Calculated properties

SrLa2As3 (P-3m1) by r2SCAN+rVV10 => mean atoms-in-molecules (AIM) charge on Sr 1.43 e, mean atoms-in-molecules (AIM) charge on La 1.66 e, mean atoms-in-molecules (AIM) charge on As -1.58 e
orthorhombic ScNiSn₂ (Cmcm) by r2SCAN => mean atoms-in-molecules (AIM) charge on Sc 1.47 e, mean atoms-in-molecules (AIM) charge on Ni -0.69 e, mean atoms-in-molecules (AIM) charge on Sn -0.39 e
monoclinic Na₃USn₂Se₆ (C2/m) by r2SCAN+rVV10 => mean atoms-in-molecules (AIM) charge on Na 0.86 e, mean atoms-in-molecules (AIM) charge on U 1.98 e, mean atoms-in-molecules (AIM) charge on Sn 0.98 e, mean atoms-in-molecules (AIM) charge on Se -1.09 e
monoclinic Nb₂WSe₆ (C2/m) by r2SCAN+rVV10 => mean atoms-in-molecules (AIM) charge on Nb 1.61 e, mean atoms-in-molecules (AIM) charge on W 0.97 e, mean atoms-in-molecules (AIM) charge on Se -0.70 e
orthorhombic KAgCO₃ (potassium silver carbonate) (Ibca) by r2SCAN => mean atoms-in-molecules (AIM) charge on K 0.88 e, mean atoms-in-molecules (AIM) charge on Ag 0.57 e, mean atoms-in-molecules (AIM) charge on C 2.33 e, mean atoms-in-molecules (AIM) charge on O -1.26 e
Tl2BaThBr8 (Pmmm) by r2SCAN+rVV10 => mean atoms-in-molecules (AIM) charge on Tl 0.72 e, mean atoms-in-molecules (AIM) charge on Ba 1.58 e, mean atoms-in-molecules (AIM) charge on Th 2.48 e, mean atoms-in-molecules (AIM) charge on Br -0.69 e
tetragonal DyPt₂Ge₂ (I4/mmm) by r2SCAN => mean atoms-in-molecules (AIM) charge on Dy 1.75 e, mean atoms-in-molecules (AIM) charge on Pt -1.00 e, mean atoms-in-molecules (AIM) charge on Ge 0.12 e
rhombohedral Cs₂RbAg₃Sb₂ (R3̄m) by r2SCAN+rVV10 => mean atoms-in-molecules (AIM) charge on Cs 0.69 e, mean atoms-in-molecules (AIM) charge on Rb 0.79 e, mean atoms-in-molecules (AIM) charge on Ag -0.22 e, mean atoms-in-molecules (AIM) charge on Sb -0.75 e
Ba2IrAgZn6 (Fm-3m) by r2SCAN => mean atoms-in-molecules (AIM) charge on Ba 1.25 e, mean atoms-in-molecules (AIM) charge on Ir -1.40 e, mean atoms-in-molecules (AIM) charge on Ag -0.88 e, mean atoms-in-molecules (AIM) charge on Zn -0.04 e
tetragonal TbCr₂Si₂ (I4/mmm) by r2SCAN => mean atoms-in-molecules (AIM) charge on Tb 1.55 e, mean atoms-in-molecules (AIM) charge on Cr 0.44 e, mean atoms-in-molecules (AIM) charge on Si -1.22 e
monoclinic AuRhTe₄ (P2/m) by r2SCAN+rVV10 => mean atoms-in-molecules (AIM) charge on Au -0.27 e, mean atoms-in-molecules (AIM) charge on Rh -0.16 e, mean atoms-in-molecules (AIM) charge on Te 0.11 e
AgAuIn2S4 (I-42m) by r2SCAN+rVV10 => mean atoms-in-molecules (AIM) charge on Ag 0.43 e, mean atoms-in-molecules (AIM) charge on Au 0.18 e, mean atoms-in-molecules (AIM) charge on In 1.33 e, mean atoms-in-molecules (AIM) charge on S -0.82 e
trigonal BiSbTeO₆ (P3̄1c) by r2SCAN => mean atoms-in-molecules (AIM) charge on Bi 2.08 e, mean atoms-in-molecules (AIM) charge on Sb 3.04 e, mean atoms-in-molecules (AIM) charge on Te 2.36 e, mean atoms-in-molecules (AIM) charge on O -1.25 e
tetragonal Sc₅Ni₂Te (I4/mcm) by r2SCAN => mean atoms-in-molecules (AIM) charge on Sc 1.27 e, mean atoms-in-molecules (AIM) charge on Ni -2.23 e, mean atoms-in-molecules (AIM) charge on Te -1.88 e
InSnSe2 (R-3m) by r2SCAN+rVV10 => mean atoms-in-molecules (AIM) charge on In 0.88 e, mean atoms-in-molecules (AIM) charge on Sn 0.90 e, mean atoms-in-molecules (AIM) charge on Se -0.89 e
orthorhombic KBeTiS₃ (Cmcm) by r2SCAN => mean atoms-in-molecules (AIM) charge on K 0.84 e, mean atoms-in-molecules (AIM) charge on Be 1.67 e, mean atoms-in-molecules (AIM) charge on Ti 1.73 e, mean atoms-in-molecules (AIM) charge on S -1.41 e
orthorhombic Sc₃Sn₇ (Cmmm) by r2SCAN => mean atoms-in-molecules (AIM) charge on Sc 1.44 e, mean atoms-in-molecules (AIM) charge on Sn -0.62 e
Hf3Pd4Zn4 (Immm) by r2SCAN => mean atoms-in-molecules (AIM) charge on Hf 1.44 e, mean atoms-in-molecules (AIM) charge on Pd -1.05 e, mean atoms-in-molecules (AIM) charge on Zn -0.03 e
Na2MnSnS4 (C2) by r2SCAN+rVV10 => mean atoms-in-molecules (AIM) charge on Na 0.87 e, mean atoms-in-molecules (AIM) charge on Mn 1.23 e, mean atoms-in-molecules (AIM) charge on Sn 1.60 e, mean atoms-in-molecules (AIM) charge on S -1.14 e
Rh3AuB (R-3m) by r2SCAN => mean atoms-in-molecules (AIM) charge on Rh -0.02 e, mean atoms-in-molecules (AIM) charge on Au -0.20 e, mean atoms-in-molecules (AIM) charge on B 0.26 e
tetragonal SrRu₂Ga₂B (P4/mmm) by r2SCAN => mean atoms-in-molecules (AIM) charge on Sr 1.37 e, mean atoms-in-molecules (AIM) charge on Ru -0.49 e, mean atoms-in-molecules (AIM) charge on Ga -0.03 e, mean atoms-in-molecules (AIM) charge on B -0.34 e
orthorhombic Rb₂KGaBi₂ (Ibam) by r2SCAN+rVV10 => mean atoms-in-molecules (AIM) charge on Rb 0.73 e, mean atoms-in-molecules (AIM) charge on K 0.70 e, mean atoms-in-molecules (AIM) charge on Ga 0.17 e, mean atoms-in-molecules (AIM) charge on Bi -1.16 e
triclinic RbOsH₂Cl₈ (P1̄) by r2SCAN+rVV10 => mean atoms-in-molecules (AIM) charge on Rb 0.89 e, mean atoms-in-molecules (AIM) charge on Os 1.72 e, mean atoms-in-molecules (AIM) charge on H 0.36 e, mean atoms-in-molecules (AIM) charge on Cl -0.42 e
Ba2CrO5 (I4mm) by r2SCAN => mean atoms-in-molecules (AIM) charge on Ba 1.62 e, mean atoms-in-molecules (AIM) charge on Cr 2.17 e, mean atoms-in-molecules (AIM) charge on O -1.08 e